DFT-r2SCAN run on W2MoZn (P4/nmm) finished: theoretical band gap = 0.00 eV
DFT-r2SCAN run on W2MoN3 (#123) finished: density = 12.20 g/cm³, energy above competing phases = 34 meV/atom, cohesive energy = 6.46 eV/atom, states at Fermi level = 0.29 per eV per atom
DFT-r2SCAN run on warwickite-type MgInO(BO3) finished: density = 4.76 g/cm³, cohesive energy = 5.58 eV/atom
DFT-r2SCAN run on CaPa3N4 (#65), spin polarisation off finished: volume = 15.0 Å³/atom
DFT-r2SCAN run on TlSr16Bi8Sc6RhO48 (#2), (1-11) facet finished: surface energy = 1.23 J/m2
r²SCAN+rVV10 run on Bi8W7Se12S14 (P3) finished: volume = 24.7 Å³/atom
r²SCAN+U run on ZnFe2(SeO3)4 (#7) finished: density = 4.26 g/cm³, energy above competing phases = 1 meV/atom
DFT-r2SCAN run on MoB4 (#166) finished: magnetic moment = 0.00 μB/atom
r²SCAN, against HSE06's band edges run on BeAl2O4 (#74), nitrogen on the oxygen site finished: defect's donor level, below the conduction-band bottom = 5.63 eV, defect's acceptor level, above the valence-band top = 3.63 eV, depth of N's deepest level = 3.03 eV
r²SCAN+D4 run on V2MoO8 (#164) finished: density = 3.59 g/cm³
DFT-r2SCAN run on W3Mo2N6 (P63/mcm) finished: formation energy = -0.46 eV/atom
DFT-r2SCAN run on Na4Bi3TaO12 (#148), (0001) facet finished: surface energy = 0.36 J/m2
DFT-r2SCAN run on MgWN2 (#160) finished: formation energy = -1.04 eV/atom
DFT-r2SCAN run on Ba2YCu3O6 (#123) finished: largest atomic moment = 0.58 μB, magnetisation = 0.00 T, size of the spin polarisation at Fermi level = 0.00 %, lead of parallel spins over the best other order = -37 meV per magnetic atom [measured: Ba2YCu3O6 (phase not stated): ordered moment = 0.66 μB (for Cu, in-plane Cu site, neutron diffraction)]
DFT-HSE06 run on Mg2ZnO3 (#36) finished: volume = 11.8 Å³/atom
r²SCAN+rVV10 run on Sr2BiTaO6 (#14) finished: electron effective mass = 0.58 m_e
r²SCAN+rVV10 run on Sb4Se3 (#166) finished: density = 6.04 g/cm³, energy above competing phases = 22 meV/atom, cohesive energy = 2.94 eV/atom, states at Fermi level = 0.07 per eV per atom
DFT-r2SCAN run on Cs2CuSbSe4 (#82), (301) facet (remark: may be polar) finished: surface energy = 0.24 J/m2
the study of adsorption in HSE06+D4 (starting from r²SCAN's structures) run on BeZn2Si3As6 (#33), (010) facet finished: adsorption energy of H by HSE06+D4 = -0.01 eV
DFT-r2SCAN run on Pt5Cd3 (#65) finished: bulk modulus = 182 GPa
r²SCAN+rVV10 run on Tl3NdSe3 (#11), (100) facet finished: surface energy = 0.20 J/m2
DFT-r2SCAN run on monoclinic CoSb2 (P21/c), (11-1) surface, no spin finished: work function = 4.43 eV
r²SCAN+rVV10 run on AlSiNTe2 (P3m1), (11-20) surface finished: ionization potential = 5.51 eV
r²SCAN+rVV10 run on CsGaSe3 (#14) finished: formation energy = -0.94 eV/atom